DFT results

the reaction Ru(CH2CHCHCH2)(PhEt)* → Ru(cyclo[C(CHCH3)CHCHCHCHCH])(CH2CHCHCH2)* + H* on Ru(10-11), PhEt: ethylbenzene
functional: harmonic transition-state theory on optB88-vdW//rev-vdW-DF2
remark: the same calculation in rev-vdW-DF2 missed its lab check on barriers; the barrier may be far too high, as the path may not begin at the reactant's lowest pose
200 °C forward rate constant, log10(k/s⁻¹): 5.5
300 °C forward rate constant, log10(k/s⁻¹): 6.8
400 °C forward rate constant, log10(k/s⁻¹): 7.7
log10 of the reactive uptake coefficient per gas-surface collision at T = 300 °C: 0.0

the reaction CH3CH* → CH3C* + H* on Si-terminated tetragonal WSi2(112)
functional: rev-vdW-DF2
remark: this method missed its lab check; the surface itself rearranges
Ea from the adsorbed reactant: 0.74 eV

Si(001)-(2×1)-Cl surface with SB steps (rebonded), reaction SiH2(g) + Cl* → SiH2Cl* (insertion in a surface bond) at a surface Si atom that is rebonded to a step, lateral cell area of 4.73 nm²
functional: transition-state theory on HSE06-D3(BJ)//r2SCAN+rVV10
remark: not checked against measurements; a higher saddle may lie on the way; a structure isn't fully relaxed
log10 of the reaction rate per free site in s⁻¹ from the gas at 1 Torr and 800 °C: 4.7
log10 of the reaction rate per free site in s⁻¹ from the gas at 1 Torr and 1000 °C: 4.4

interstitial H near the interface of pseudomorphic Si on Si0.75Ge0.25(001), 1.3 Å into the Si from interface 1, bonded to 2 Si at charge +1, bonded to 1 Si at charge -1, Fermi level at the VBM of Si0.75Ge0.25, against H2 molecules
functional: HSE
remark: one site in one model; not checked against measurements
ΔHf (q = +1): 1.01 eV
ΔHf (q = 0): 1.71 eV
ΔHf (q = -1): 2.18 eV

Pca2_1 ZrO2 (001) slab in vacuum (6 cation layers), polar c direction, ε∥ = +3% (biaxial), each 28 Å² cell carrying 1 extra OH⁻ on its positive surface and 1 extra H⁺ on its negative surface
functional: r2SCAN+rVV10
remark: not checked against measurements
average metal–oxygen bond distance for O bonded to 2 cations at the positively poled surface: 2.06 angstrom
average net atomic charge (Bader) of oxygen with 2 cation neighbors at the polarization's positive face: -1.31 e
average metal–oxygen bond distance for O bonded to 3 cations at the positively poled surface: 2.18 angstrom
average net atomic charge (Bader) of oxygen with 3 cation neighbors at the polarization's positive face: -1.27 e
average metal–oxygen bond distance for O bonded to 4 cations at the positively poled surface: 2.27 angstrom
average net atomic charge (Bader) of oxygen with 4 cation neighbors at the polarization's positive face: -1.37 e

amorphous 3:1:1 indium-gallium-zinc oxide, In atom (bonded to 5 O; 3.48 Å from the defect) at an O vacancy (charge +2; the missing O was bonded to 2 In, 1 Ga and 1 Zn; nearest metals Zn at 2.1 Å, In at 2.4 Å, Ga at 2.5 Å, In at 2.7 Å and Zn at 3.3 Å)
functional: r²SCAN
remark: such values missed their lab check, which had only other elements; a learned potential made the glass; includes a lasting rearrangement of the glass
C_Q(¹¹⁵In): -212 MHz
electric field gradient asymmetry parameter: 0.62

gaseous B(vinyl)Cl2, name: dichloro(vinyl)borane
functional: ωB97M-V without VV10//ωB97X-D3(BJ)
permanent dipole moment: 1.89 D

polar orthorhombic (Pca21) Hf0.5Zr0.5O2 with Cd on 6.25% of the cation sites and compensating vacancies on 3.12% of the O sites, stress-free, one quasi-random Hf15Zr15Cd2O62 cell, lowest unconstrained path found for polarization reversal in 32 formula units
functional: r2SCAN+rVV10
remark: not checked against measurements
energy barrier to polarisation reversal, ΔEb: 29.5 meV per formula unit

a-InGaZnO4 (cooling rate 270 K/ps), O atom (bonded to 2 Ga and 1 Zn; 3.98 Å from the defect) at an O vacancy holding two H (charge +2; as one H on metal and a hydroxyl; the missing O was bonded to 2 In, 1 Ga and 1 Zn; nearest metals Ga at 1.7 Å, Zn at 2.2 Å, In at 2.3 Å, In at 2.3 Å and In at 3.7 Å)
functional: LAK on r2SCAN geometries
remark: such values missed their lab check; a learned potential made the glass
¹⁷O C_Q: 5.40 MHz

orthorhombic Pca2_1 HfO2 doped with Sn on 6.25% of the cation sites, with uncompensated vacancies on 3.12% of the O sites, zero external stress, one special quasi-random Hf30Sn2O62 cell, domain-wall-free switching with interchange of the spacer and polar layers
functional: r2SCAN+rVV10
mean displacement of the anion sublattice relative to the cation sublattice: 0.537 angstrom
effective charge per anion over the polarisation reversal path: -1.96 e

isolated Sc⁰–W⁰ atom pair, lowest electronic state found, relative to the separated-atom limit
functional: scalar-relativistic r2SCAN
remark: not checked against measurements; lacks spin-orbit coupling, which matters here
potential energy of interaction with the atoms 1 Å apart: 132.7 eV
potential energy of interaction with the atoms 1.1 Å apart: 81.74 eV
potential energy of interaction with the atoms 1.2 Å apart: 50.19 eV
potential energy of interaction with the atoms 1.3 Å apart: 29.94 eV
potential energy of interaction with the atoms 1.4 Å apart: 17.14 eV
potential energy of interaction with the atoms 1.5 Å apart: 9.237 eV

gaseous MoCl2Br3⁺, singlet, cation of: tribromodichloromolybdenum
functional: B2GP-PLYP-D3(BJ)//ωB97X-D3(BJ)
remark: a ground state's spin is unsure
triplet energy relative to the singlet (without ZPE): 0.74 eV

ZrC (Fm-3m), neutral C vacancy
functional: optB86b-vdW on r2SCAN geometries
remark: not checked against measurements
formation energy with μC = μC(diamond): 1.19 eV

amorphous In-Ga oxide (In:Ga = 1:1), Ga atom (bonded to 4 O; to 5 O without the defect; 3.46 Å from the defect) at an O vacancy (charge 0; the missing O was bonded to 2 In and 1 Ga; nearest metals Ga at 1.5 Å, In at 1.7 Å, In at 2.7 Å, Ga at 3.1 Å and Ga at 3.2 Å)
functional: r²SCAN
remark: such values missed their lab check; a learned potential made the glass
C_Q(⁷¹Ga): -16.5 MHz
electric field gradient asymmetry parameter: 0.47

bare TiN(100), reaction Ru(PhEt)(Et-chd) → Ru(PhEt)* + Et-chd* (Ru(PhEt)(Et-chd) = (1-ethyl-1,4-cyclohexadiene)(ethylbenzene)ruthenium) at a full inhibitor layer of ethanol (bound by EtOH → C2H5O* + ½ H2; 6.7 per nm²), 1.78 nm² cell, gas at 10 Pa
functional: transition-state theory on r2SCAN+rVV10
remark: not checked against measurements; a surface atom is drawn up, over an unknown barrier; from a constrained structure, not a true saddle; its electronic state is in doubt; the final products' energy is unknown; with estimated vibrations
log₁₀ of the net reaction rate per surface site (s⁻¹) at 150 °C, side reactions ignored: -69.8
log₁₀ of the net reaction rate per surface site (s⁻¹) at 250 °C, side reactions ignored: -56.8
log₁₀ of the net reaction rate per surface site (s⁻¹) at 350 °C, side reactions ignored: -47.8

bilayer 3R-WSe2 with stacking sequence AbA-BcB from bottom to top, site order bottom to top, uppercase = anion, symmetric double-gate doping, Tel = 300 K, fixed ions
functional: rev-vdW-DF2
remark: not checked against measurements
fraction of carriers in layer 1 from the bottom at an electron density of 0.3×10¹³ cm⁻²: 0.58
fraction of carriers in layer 2 from the bottom at an electron density of 0.3×10¹³ cm⁻²: 0.42
fraction of carriers in layer 1 from the bottom at an electron density of 1×10¹³ cm⁻²: 0.58
fraction of carriers in layer 2 from the bottom at an electron density of 1×10¹³ cm⁻²: 0.42
fraction of carriers in layer 1 from the bottom at an electron density of 3×10¹³ cm⁻²: 0.56
fraction of carriers in layer 2 from the bottom at an electron density of 3×10¹³ cm⁻²: 0.44

bare Mo(110), Cl atom (in Cl3Ti; bonded to Ti, and to Mo of the surface) of the adsorbed product of the step TiCl4 → TiCl3* + Cl*, coverage 0.89 per nm²
functional: r2SCAN on r2SCAN+rVV10 geometries
remark: the product may have lower forms
net Bader charge of the chlorine atom in the ground state: -0.67 e
Bader atomic charge q(Cl) in the core-hole final state, hole charge counted: -0.09 e
adsorbate's uptake of Bader electrons in response to core ionisation (overstates the charge transfer): 0.63

slab model of the monoclinic HfO2 (100) surface (P21/c, free-standing, 5 cation layers), without adsorbed species
functional: one-shot HSE06 on r2SCAN+rVV10 orbitals and geometries
remark: not checked against measurements; the k-mesh can miss a band edge
IP (surface with the higher vacuum level): 8.30 eV
IP (surface with the lower vacuum level): 8.04 eV
electron affinity of the surface with the higher vacuum level: 2.87 eV
electron affinity of the surface with the lower vacuum level: 2.62 eV
calculated energy gap (counting any surface states): 5.42 eV

bare silicon (001) wafer surface, 2×1 reconstructed, reaction GeH4(g) → GeH3* + H* (dissociative adsorption; GeH3 goes to the Ge atom and H to the Si atom) at the two atoms of one dimer (bare Si and bare Ge), lateral cell area of 2.36 nm²
functional: HSE06-D3(BJ)//r2SCAN+rVV10
remark: r2SCAN+rVV10 missed its lab check on barriers
forward reaction barrier from the adsorbed state: 0.53 eV
TS energy vs. separated reactants: -0.12 eV
reverse barrier: 2.04 eV
overall activation energy, largest rise from any state to a later one: 0.53 eV

monolayer of In2Se3 based on the α-In2Se3 structure, ε_biaxial = +1%, optimised from a polar initial guess, 4-coordinated metal side down and 6-coordinated side up
functional: PBEsol with spin-orbit coupling
remark: not checked against measurements
VBM energy at 0.35 of the Γ→M path referenced to the vacuum level above: -6.369 eV
EC(Γ) − E_vac,top: -5.612 eV

β-Si3N4, Mn_Si center, charge 0, spin 3/2, about Cs symmetry, nucleus: Si with 4 N at 1.73 to 1.75 Å, 3.1 Å from the atom with the most spin, mean of 2 alike
functional: r2SCAN on HSE06 geometries
remark: the isotropic part lacks core polarization
²⁹Si isotropic hyperfine coupling constant: -9.21 MHz
²⁹Si anisotropic HFCC A_aniso (A∥ = A_iso + 2A_aniso): -0.95 MHz

isolated Fe⁰–Bi⁰ atom pair, lowest electronic state found, head-on collision, vs. center-of-mass energy
functional: scalar-relativistic CCSD(T)
remark: not checked against measurements; lacks spin-orbit coupling, which matters here; less sure, as one determinant describes the pair poorly
r_min at 30 eV: 1.447 angstrom

Li adatom on free-standing monolayer h-BN
functional: dielectric-dependent range-separated hybrid r2SCAN
remark: such values missed their lab check
ε(+1/0) − Ev: 4.44 eV
defect level ε(+1/0) with respect to the vacuum level: -3.40 eV

gaseous Mg(NH2), name: amidomagnesium
functional: ωB97X-D3(BJ)
Hirshfeld charge of the magnesium atom: 0.36 e
Hirshfeld charge of the amido ligand: -0.36 e
Hirshfeld spin population on the Mg atom: 0.94
Hirshfeld spin on NH2: 0.06

CH4 adsorption on Ru/Si-terminated CsCl-type RuSi(110)
functional: rev-vdW-DF2
ΔZPE_ads: 0.02 eV
sum of net atomic Bader charges over the adsorbate: -0.02 e
work function change upon adsorption at one adsorbate per 0.97 nm²: -0.09 eV
highest harmonic wavenumber of the adsorbate: 3055 1/cm

tetragonal ordered Ge0.25Si0.75 (#115), Au_Si center, ordered alloy, Wyckoff position 2g with 2 Si and 2 Ge neighbors at an average distance of 2.38 Å
functional: r²SCAN
remark: may be far off, from a poor partition
QTAIM charge of the Au atom with the defect in the +1 charge state: -0.89 e
QTAIM charge of the Au atom with the defect in the 0 charge state: -0.99 e
QTAIM charge of the Au atom with the defect in the -1 charge state: -1.03 e

aqueous [SiO2(C2H3O2)(OH)]²⁻, tetrahedral, singlet, ligand bound by 1 carboxyl O; ligand, in any protonation state: acetate
functional: ωB97M-V/SMD//B3LYP-D4 with no outer waters
intrinsic atomic orbital partial charge on silicon: 1.77 e
intrinsic atomic orbital charge on the acetate ligand: -0.67 e
mean IAO partial charge per oxo oxygen: -1.27 e
net IAO charge on coordinated hydroxide: -0.56 e
q_IAO(most positive H): 0.398 e

clean Ir(111), Si atom (bonded to 4 Cl, and to Ir of the surface) of intact adsorbed SiCl4, adsorbed at a surface density of 0.98 × 10¹⁴ per cm²
functional: r2SCAN ΔSCF on r2SCAN+rVV10 geometries
remark: not checked against measurements; at best metastable, as a reacted form is lower
Si 2p3/2 CLS relative to Si coordinated to 4 Cl in an isolated SiCl4 molecule, with the pre-adsorption surface work function added: -3.16 eV
initial-state contribution to ΔCEBE(Si 2p3/2) w.r.t. Si bonded to 4 Cl in an isolated SiCl4 molecule, with the work function φ of the adsorbate-free slab added: -0.07 eV
core-hole relaxation component of the silicon 2p3/2 binding energy shift relative to Si bonded to 4 Cl in an isolated SiCl4 molecule, vacuum-aligned by adding the work function of the adsorbate-free slab: -3.09 eV

NiSi (Pnma), dissolved Sn, rich limits set by the pure elements or spontaneous vacancies, ignoring other compounds
functional: RPBE on r2SCAN geometries
remark: not checked against measurements
activation energy for interstitial diffusion at equilibrium under Ni-rich conditions, referenced to the most stable site: 5.30 eV
activation energy for interstitial diffusion at equilibrium under Si-rich conditions, referenced to the most stable site: 4.38 eV

gaseous GaHMeCl⁻, doublet, anion of: chlorohydrido(methyl)gallium
functional: ωB97X-D3(BJ)
Hirshfeld spin population of the methyl group: 0.11
Hirshfeld spin population on the Cl atom: 0.06

single Au adatom at an A step (with a square microfacet) of Cu(111)
functional: GGA-PBEsol
remark: the same calculation in r2SCAN+rVV10 missed its lab check on barriers
Ea for hopping on the upper terrace: 0.066 eV
step-edge diffusion barrier (hopping along the step's foot): 0.323 eV
energy barrier for an adatom at the upper step edge to hop down to the lower terrace: 0.502 eV
Schwoebel barrier for hopping over the step edge (descent saddle less terrace saddle): 0.372 eV
interlayer diffusion barrier by the exchange (push-out) mechanism, from the upper step edge: 0.339 eV
ΔEES for the exchange mechanism, ETS(descent) − ETS(terrace): 0.209 eV

reaction AlCpCl2* → AlCpCl* + Cl* on Al-terminated Al3Ti(110)
functional: rev-vdW-DF2
remark: this method missed its lab check; the top lies below the separated reactants or products
Ea from the adsorbed reactant: 0.17 eV
ETS relative to the gas-phase reactant: -2.02 eV